r2SCAN meta-GGA gives Ge on P's site in MoP (P-6m2) a partial charge on germanium from Bader analysis of -0.34 e, a Ge site moment, m(Ge) of 0 μ_B, a relaxation volume ΔV_rel of 3.2 Å3, a shortest Ge-Mo interatomic distance of 2.51 Å and a shortest Ge-P interatomic distance of 3.16 Å.
r2SCAN meta-GGA gives a Ge dopant on an Au site in intermetallic AuAl2 (Fm-3m, #225) a partial charge on germanium from Bader analysis of -2.59 e, a Ge site moment, m(Ge) of 0 μ_B, a relaxation volume ΔV_rel of 0.8 Å3 and a shortest Ge-Al interatomic distance of 2.68 Å.
r2SCAN meta-GGA gives a complex of a Ge dopant on a Si site and a F interstitial in 4H-SiC (4H polytype, charge -1, on the Si site with 4 C at 1.88 to 1.89 Å, atom: Ge with 4 C at 1.96 to 1.98 Å, part of the defect) a net Bader charge on Ge in the ground state of 1.49 e.
r2SCAN meta-GGA gives Ge migration by the vacancy mechanism in ZrC (Fm-3m) (on Zr's site, paired with a vacancy of Zr) a germanium Bader net charge in the minimum-energy state of 0.66 e, a μ(Ge) in the lowest-energy state of 0 μ_B, a ΔV_rel (ground state) of -4.3 Å3 and a shortest Ge-C distance in the lowest-energy state of 2.12 Å.
r2SCAN meta-GGA gives a Ge interstitial in tantalum nitride Ta4N5 (I4/m, #87) a partial charge on germanium from Bader analysis of 1.92 e, a Ge site moment, m(Ge) of 0 μ_B, a relaxation volume ΔV_rel of 7.1 Å3 and a shortest Ge-N interatomic distance of 2.04 Å.
r2SCAN meta-GGA gives a complex of N on a lattice site and a vacancy in Ge-I (at the measured lattice, charge -1, atom: Ge with 1 N at 1.95 Å and 3 Ge at 2.47 to 2.53 Å, 2.0 Å from the defect) (remark: the ground state's spin is unsure) a net Bader charge on Ge in the ground state of 0.50 e and a defect-induced change in the Bader charge on germanium of 0.50 e.
r2SCAN meta-GGA predicts that Ge diffusing interstitially in tantalum nitride TaN (P-62m, #189) has a germanium Bader net charge in the minimum-energy state of -0.74 e, a μ(Ge) in the lowest-energy state of 0 μ_B, a ΔV_rel (ground state) of 20.3 Å3, a shortest Ge-N distance in the lowest-energy state of 2.21 Å and a shortest Ge-Ta distance in the lowest-energy state of 2.32 Å.
r2SCAN meta-GGA gives cleavage through a sheet of Ge on Si sites in the (111) plane of Si (Fd-3m) (3.9 Ge per nm² or 1 per 2 primitive cells of the plane, neutral cell, cut between atomic planes 2.36 Å apart, with Ge in the crystal before cleaving) a partial charge on germanium from Bader analysis of -0.41 e, a shortest Ge-Si interatomic distance of 2.381 Å and an expansion perpendicular to the sheet of 0.04 Å.
r2SCAN meta-GGA predicts that Ge on Al's site next to Hf on Al's site in alpha-Al2O3 (R-3c) (charge 0, atom: Ge with 3 O at 1.87 Å, part of the defect) has a net Bader charge on Ge in the ground state of 1.45 e.
r2SCAN meta-GGA predicts that an extra Ge atom in amorphous SiO2 with one OH group to six Si (charge 0, mean over cells) (remark: the glass is a bond-switching model) has a Bader charge of Ge at the start of migration of 1.32 e, a net magnetic moment (spin) before the hop of 0.0 μ_B, a distance from Ge to its nearest atom at the start of migration of 1.74 Å and a lattice strain energy of the amorphous network before the migration jump of 6.31 eV.
r2SCAN on r2SCAN+rVV10 geometries predicts that a Ge atom (bonded to 4 Co of the surface) of reacted GeCl4 (split into Ge (on Co) and 4 × Cl (on Co)) on bare Co(0001) (coverage 1.19 per nm²) (remark: other products may be lower) has a net Bader charge of the germanium atom in the ground state of 0.25 e, a Ge Bader charge (core-hole state, incl. hole charge) of -0.06 e, a site-resolved Ge spin moment in the electronic ground state of -0.23 μ_B, a Ge local magnetic moment (spin part, with core hole) of -0.08 μ_B and a number of electrons gained by the adsorbate on core-hole formation from Bader analysis, which overestimates the charge transfer of 1.29.
r2SCAN meta-GGA gives Ge migration by the vacancy mechanism in VN (P-6m2) (on N's site, paired with a vacancy of N) (remark: a structure wasn't relaxed in its final electronic state) a QTAIM (Bader) net atomic charge of Ge at the saddle point of -0.67 e, a transition-state germanium magnetic moment of 0.01 μ_B, a transition-state relaxation volume of 15.9 Å3, a shortest Ge-V interatomic distance at the saddle point of 2.21 Å and a shortest Ge-N interatomic distance at the saddle point of 2.67 Å.
r2SCAN meta-GGA predicts that interstitial Ge in V2N (P-31m) has a partial charge on germanium from Bader analysis of -1.15 e, a Ge site moment, m(Ge) of 0 μ_B, a relaxation volume ΔV_rel of 18.2 Å3 and a shortest Ge-V interatomic distance of 2.26 Å.
r2SCAN on r2SCAN+rVV10 geometries predicts that a Ge atom (in GeH3; bonded to 3 H, and to Pt of the surface) of the adsorbed product of the step GeH4 → GeH3* + H* on clean Pt(111) (θ = 0.94 nm⁻²) (remark: the program warned about the relaxation's electronic state; the product may have lower forms) has a net Bader charge of the germanium atom in the ground state of 1.19 e, a Ge Bader charge (core-hole state, incl. hole charge) of 1.05 e and a number of electrons gained by the adsorbate on core-hole formation from Bader analysis, which overestimates the charge transfer of 0.76.